Calculated properties

r²SCAN gives a Zn atom (neighbours O at 1.91, 1.92, 2.01 and 2.04 Å; nearest metal Zn at 2.73 Å; 3.79 Å from the defect) at interstitial H (charge +1; as a hydroxyl; nearest metals Ga at 2.4 Å, Ga at 2.5 Å, Zn at 2.8 Å, Zn at 2.9 Å and Zn at 3.3 Å) in amorphous gallium-zinc oxide (2:1 Ga:Zn) (remark: not checked against measurements; a learned potential made the glass; includes a lasting rearrangement of the glass; without the cell's charged background, about 0.2 eV higher per unit of positive charge; with the core hole its sign may differ) an initial-state Zn 1s binding-energy shift (relative to its element's mean in the defect-free film) of -0.03 eV and an initial-state Zn 1s binding-energy shift (relative to the same atom without the defect) of 0.40 eV.

r²SCAN gives a Zn atom (bonded to 5 O; to 4 O without the defect; 2.54 Å from the defect) at interstitial H (charge -1; as a hydroxyl; nearest metals Zn at 2.5 Å, Zn at 2.5 Å, Zn at 3.2 Å, Ga at 3.6 Å and In at 3.6 Å) in a-InGaZnO4 (low density, 4.75 g/cc) (remark: not checked against measurements; a learned potential made the glass; metals trap two of the electrons, and in HSE06 such forms are almost never as stable as charge +1; without the cell's charged background, about 0.2 eV higher per unit of positive charge; with the core hole its sign may differ) an initial-state Zn 1s binding-energy shift (relative to its element's mean in the defect-free film) of -0.60 eV and an initial-state Zn 1s binding-energy shift (relative to the same atom without the defect) of -0.08 eV.

r²SCAN gives a Zn atom (bonded to 4 O; 3.04 Å from the defect) at an O vacancy (charge 0; the missing O was bonded to 1 In and 3 Zn; nearest metals Zn at 1.7 Å, In at 1.9 Å, Zn at 1.9 Å, Zn at 2.2 Å and Zn at 3.0 Å) in amorphous indium-zinc oxide (1:3 In:Zn) (remark: not checked against measurements; a learned potential made the glass; it may ionize in a larger cell; with the core hole its sign may differ) an initial-state Zn 1s binding-energy shift (relative to its element's mean in the defect-free film) of -0.22 eV and an initial-state Zn 1s binding-energy shift (relative to the same atom without the defect) of -0.12 eV.

r²SCAN gives a Zn atom (bonded to 4 O; 2.42 Å from the defect) at interstitial H (charge +1; as a hydroxyl; nearest metals Zn at 2.3 Å, Zn at 2.4 Å, Zn at 2.5 Å, Zn at 2.7 Å and Zn at 2.7 Å) in amorphous gallium-zinc oxide (1:5 Ga:Zn) (remark: not checked against measurements; a learned potential made the glass; includes a lasting rearrangement of the glass; without the cell's charged background, about 0.2 eV higher per unit of positive charge; with the core hole its sign may differ) an initial-state Zn 1s binding-energy shift (relative to its element's mean in the defect-free film) of 0.04 eV and an initial-state Zn 1s binding-energy shift (relative to the same atom without the defect) of 0.03 eV.

r²SCAN predicts that a Zn atom (bonded to 4 O; 3.67 Å from the defect) at an O vacancy holding one H (charge +1; as H on metal; the missing O was bonded to 2 Ga and 1 Zn; nearest metals Ga at 1.7 Å, Zn at 2.9 Å, Ga at 3.0 Å, Zn at 3.4 Å and Zn at 3.4 Å) in amorphous gallium-zinc oxide (1:2 Ga:Zn) (remark: not checked against measurements; a learned potential made the glass; without the cell's charged background, about 0.2 eV higher per unit of positive charge; with the core hole its sign may differ) has an initial-state Zn 1s binding-energy shift (relative to its element's mean in the defect-free film) of 0.02 eV and an initial-state Zn 1s binding-energy shift (relative to the same atom without the defect) of -0.19 eV.

r²SCAN predicts that a Zn atom (bonded to 4 O; 3.99 Å from the defect) at an O vacancy (charge +2; the missing O was bonded to 1 In, 1 Ga and 2 Zn; nearest metals Zn at 1.8 Å, In at 2.3 Å, Zn at 2.5 Å, Zn at 3.0 Å and Ga at 3.1 Å) in amorphous 1:1:2 indium-gallium-zinc oxide (remark: not checked against measurements; a learned potential made the glass; includes a lasting rearrangement of the glass; without the cell's charged background, about 0.2 eV higher per unit of positive charge; with the core hole its sign may differ) has an initial-state Zn 1s binding-energy shift (relative to its element's mean in the defect-free film) of -0.21 eV and an initial-state Zn 1s binding-energy shift (relative to the same atom without the defect) of 0.10 eV.

r²SCAN predicts that a Zn atom (bonded to 5 O; to 4 O without the defect; 3.48 Å from the defect) at interstitial H (charge -1; as a hydroxyl; nearest metals Ga at 2.5 Å, Ga at 2.6 Å, Ga at 2.6 Å, Ga at 2.7 Å and Ga at 2.8 Å) in amorphous gallium-zinc oxide (5:1 Ga:Zn) (remark: not checked against measurements; a learned potential made the glass; metals trap two of the electrons, and in HSE06 such forms are almost never as stable as charge +1; without the cell's charged background, about 0.2 eV higher per unit of positive charge; with the core hole its sign may differ) has an initial-state Zn 1s binding-energy shift (relative to its element's mean in the defect-free film) of 0.21 eV and an initial-state Zn 1s binding-energy shift (relative to the same atom without the defect) of 0.05 eV.

r²SCAN gives a Zn atom (bonded to 4 O; 2.55 Å from the defect) at interstitial H (charge -1; as a hydroxyl; nearest metals Zn at 2.5 Å, In at 2.5 Å, Zn at 2.6 Å, Zn at 2.6 Å and In at 2.7 Å) in amorphous 1:1:4 indium-gallium-zinc oxide (remark: not checked against measurements; a learned potential made the glass; it may ionize in a larger cell; metals trap two of the electrons, and in HSE06 such forms are almost never as stable as charge +1; includes a lasting rearrangement of the glass; without the cell's charged background, about 0.2 eV higher per unit of positive charge; with the core hole its sign may differ) an initial-state Zn 1s binding-energy shift (relative to its element's mean in the defect-free film) of 0.27 eV and an initial-state Zn 1s binding-energy shift (relative to the same atom without the defect) of 0.01 eV.

r²SCAN predicts that a Zn atom (bonded to 3 O; to 4 O without the defect; 1.51 Å from the defect) at an O vacancy (charge 0; the missing O was bonded to 1 Ga and 3 Zn; nearest metals Zn at 1.5 Å, Zn at 1.6 Å, Zn at 1.6 Å, Ga at 2.7 Å and In at 3.5 Å) in amorphous 1:2:1 indium-gallium-zinc oxide (remark: not checked against measurements; a learned potential made the glass; with the core hole its sign may differ) has an initial-state Zn 1s binding-energy shift (relative to its element's mean in the defect-free film) of 0.60 eV and an initial-state Zn 1s binding-energy shift (relative to the same atom without the defect) of 0.62 eV.

r²SCAN gives a Zn atom (bonded to 4 O; to 5 O without the defect; 3.23 Å from the defect) at an O vacancy holding one H (charge +1; as H on metal; the missing O was bonded to 1 In and 2 Ga; nearest metals Ga at 2.1 Å, Ga at 2.4 Å, In at 2.7 Å, Zn at 3.2 Å and Zn at 3.2 Å) in amorphous 2:1:2 indium-gallium-zinc oxide (remark: not checked against measurements; a learned potential made the glass; without the cell's charged background, about 0.2 eV higher per unit of positive charge; with the core hole its sign may differ) an initial-state Zn 1s binding-energy shift (relative to its element's mean in the defect-free film) of 0.07 eV and an initial-state Zn 1s binding-energy shift (relative to the same atom without the defect) of -0.07 eV.

r²SCAN predicts that a Zn atom (bonded to 4 O; 2.87 Å from the defect) at interstitial H (charge -1; as H on metal; nearest metals Zn at 1.6 Å, Ga at 2.4 Å, Zn at 2.8 Å, Zn at 2.9 Å and Zn at 3.0 Å) in amorphous 1:3:6 indium-gallium-zinc oxide (remark: not checked against measurements; a learned potential made the glass; usually not the lowest form at this charge; without the cell's charged background, about 0.2 eV higher per unit of positive charge; with the core hole its sign may differ) has an initial-state Zn 1s binding-energy shift (relative to its element's mean in the defect-free film) of 0.04 eV and an initial-state Zn 1s binding-energy shift (relative to the same atom without the defect) of 0.07 eV.

r²SCAN predicts that a Zn atom (bonded to 4 O; 3.77 Å from the defect) at interstitial H (charge -1; as H on metal; nearest metals Zn at 1.6 Å, Zn at 1.7 Å, In at 3.0 Å, Zn at 3.3 Å and In at 3.4 Å) in amorphous In-Zn oxide (In:Zn = 2:1) (remark: not checked against measurements; a learned potential made the glass; usually not the lowest form at this charge; without the cell's charged background, about 0.2 eV higher per unit of positive charge; with the core hole its sign may differ) has an initial-state Zn 1s binding-energy shift (relative to its element's mean in the defect-free film) of -0.07 eV and an initial-state Zn 1s binding-energy shift (relative to the same atom without the defect) of -0.02 eV.

r²SCAN gives a Zn atom (bonded to 4 O; 3.65 Å from the defect) at an O vacancy holding two H (charge 0; as two H on metals; the missing O was bonded to 3 In; nearest metals In at 2.0 Å, In at 2.3 Å, In at 2.8 Å, Zn at 3.5 Å and Zn at 3.6 Å) in amorphous In-Zn oxide (In:Zn = 1:5) (remark: not checked against measurements; a learned potential made the glass; with the core hole its sign may differ) an initial-state Zn 1s binding-energy shift (relative to its element's mean in the defect-free film) of 0.68 eV and an initial-state Zn 1s binding-energy shift (relative to the same atom without the defect) of 0.11 eV.

r²SCAN gives a Zn atom (bonded to 4 O; 3.49 Å from the defect) at an O vacancy holding one H (charge -1; as H on metal; the missing O was bonded to 3 In; nearest metals In at 1.4 Å, In at 2.1 Å, In at 2.3 Å, Zn at 2.9 Å and Zn at 3.3 Å) in amorphous In-Ga-Zn oxide (In:Ga:Zn = 4:2:3) (remark: not checked against measurements; a learned potential made the glass; it may ionize in a larger cell; metals trap two of the electrons, and in HSE06 such forms are almost never as stable as charge +1; without the cell's charged background, about 0.2 eV higher per unit of positive charge; with the core hole its sign may differ) an initial-state Zn 1s binding-energy shift (relative to its element's mean in the defect-free film) of 0.10 eV and an initial-state Zn 1s binding-energy shift (relative to the same atom without the defect) of -0.07 eV.

r²SCAN gives a Zn atom (bonded to 5 O; to 4 O without the defect; 3.55 Å from the defect) at interstitial H (charge +1; as a hydroxyl; nearest metals Ga at 2.4 Å, In at 2.6 Å, In at 2.9 Å, Zn at 3.0 Å and Ga at 3.1 Å) in amorphous 2:3:1 indium-gallium-zinc oxide (remark: not checked against measurements; a learned potential made the glass; includes a lasting rearrangement of the glass; without the cell's charged background, about 0.2 eV higher per unit of positive charge; with the core hole its sign may differ) an initial-state Zn 1s binding-energy shift (relative to its element's mean in the defect-free film) of -0.13 eV and an initial-state Zn 1s binding-energy shift (relative to the same atom without the defect) of -0.26 eV.

r²SCAN gives a Zn atom (bonded to 4 O; to 5 O without the defect; 2.39 Å from the defect) at an O vacancy (charge +2; the missing O was bonded to 2 In and 2 Zn; nearest metals Zn at 2.0 Å, Zn at 2.4 Å, In at 2.4 Å, In at 2.7 Å and Zn at 3.0 Å) in amorphous 5:1:6 indium-gallium-zinc oxide (remark: not checked against measurements; a learned potential made the glass; without the cell's charged background, about 0.2 eV higher per unit of positive charge; with the core hole its sign may differ) an initial-state Zn 1s binding-energy shift (relative to its element's mean in the defect-free film) of 0.30 eV and an initial-state Zn 1s binding-energy shift (relative to the same atom without the defect) of 0.59 eV.

r²SCAN predicts that a Zn atom (bonded to 4 O; 3.94 Å from the defect) at interstitial H (charge +1; as a hydroxyl; nearest metals Zn at 2.5 Å, Zn at 2.6 Å, Zn at 2.6 Å, Zn at 2.7 Å and Zn at 2.7 Å) in amorphous In-Zn oxide (In:Zn = 1:1) (remark: not checked against measurements; a learned potential made the glass; the structure isn't a minimum in HSE06; includes a lasting rearrangement of the glass; without the cell's charged background, about 0.2 eV higher per unit of positive charge; with the core hole its sign may differ) has an initial-state Zn 1s binding-energy shift (relative to its element's mean in the defect-free film) of -0.09 eV and an initial-state Zn 1s binding-energy shift (relative to the same atom without the defect) of -0.01 eV.

r²SCAN predicts that a Zn atom (bonded to 4 O; 2.60 Å from the defect) at interstitial H (charge -1; as a hydroxyl; nearest metals Zn at 2.6 Å, In at 2.8 Å, In at 2.9 Å, In at 3.1 Å and In at 3.1 Å) in amorphous 5:1:3 indium-gallium-zinc oxide (remark: not checked against measurements; a learned potential made the glass; metals trap two of the electrons, and in HSE06 such forms are almost never as stable as charge +1; includes a lasting rearrangement of the glass; without the cell's charged background, about 0.2 eV higher per unit of positive charge; with the core hole its sign may differ) has an initial-state Zn 1s binding-energy shift (relative to its element's mean in the defect-free film) of 0.06 eV and an initial-state Zn 1s binding-energy shift (relative to the same atom without the defect) of 0.12 eV.

r²SCAN predicts that a Zn atom (neighbours O at 1.94, 1.95 and 2.03 Å; H at 1.61 Å; nearest metal Ga at 3.05 Å; 1.61 Å from the defect) at an O vacancy holding one H (charge +1; as H on metal; the missing O was bonded to 2 Ga and 1 Zn; nearest metals Zn at 1.9 Å, Ga at 2.1 Å, Ga at 2.2 Å, Ga at 3.2 Å and Zn at 3.2 Å) in amorphous gallium-zinc oxide (1:1 Ga:Zn) (remark: not checked against measurements; a learned potential made the glass; without the cell's charged background, about 0.2 eV higher per unit of positive charge; with the core hole its sign may differ) has an initial-state Zn 1s binding-energy shift (relative to its element's mean in the defect-free film) of 0.40 eV and an initial-state Zn 1s binding-energy shift (relative to the same atom without the defect) of 0.31 eV.

r²SCAN gives a Zn atom (bonded to 4 O; to 5 O without the defect; 3.42 Å from the defect) at interstitial H (charge -1; as a hydroxyl; nearest metals Zn at 2.5 Å, In at 2.8 Å, In at 2.8 Å, Ga at 3.0 Å and Ga at 3.1 Å) in amorphous 4:1:1 indium-gallium-zinc oxide (remark: not checked against measurements; a learned potential made the glass; it may ionize in a larger cell; metals trap two of the electrons, and in HSE06 such forms are almost never as stable as charge +1; without the cell's charged background, about 0.2 eV higher per unit of positive charge; with the core hole its sign may differ) an initial-state Zn 1s binding-energy shift (relative to its element's mean in the defect-free film) of 0.06 eV and an initial-state Zn 1s binding-energy shift (relative to the same atom without the defect) of 0.13 eV.

r²SCAN predicts that a Zn atom (bonded to 4 O; 2.92 Å from the defect) at interstitial H (charge -1; as a hydroxyl; nearest metals Ga at 2.3 Å, Zn at 2.6 Å, Ga at 2.7 Å, Zn at 2.9 Å and Zn at 3.3 Å) in amorphous 1:3:2 indium-gallium-zinc oxide (remark: not checked against measurements; a learned potential made the glass; metals trap two of the electrons, and in HSE06 such forms are almost never as stable as charge +1; without the cell's charged background, about 0.2 eV higher per unit of positive charge; with the core hole its sign may differ) has an initial-state Zn 1s binding-energy shift (relative to its element's mean in the defect-free film) of 0.06 eV and an initial-state Zn 1s binding-energy shift (relative to the same atom without the defect) of 0.35 eV.

r²SCAN predicts that a Zn atom (bonded to 4 O; 3.80 Å from the defect) at an O vacancy (charge +2; the missing O was bonded to 2 In and 2 Zn; nearest metals In at 2.2 Å, Zn at 2.3 Å, Zn at 2.4 Å, In at 2.6 Å and Zn at 3.4 Å) in amorphous In-Zn oxide (In:Zn = 1:2) (remark: not checked against measurements; a learned potential made the glass; includes a lasting rearrangement of the glass; without the cell's charged background, about 0.2 eV higher per unit of positive charge; with the core hole its sign may differ) has an initial-state Zn 1s binding-energy shift (relative to its element's mean in the defect-free film) of 0.00 eV and an initial-state Zn 1s binding-energy shift (relative to the same atom without the defect) of 0.13 eV.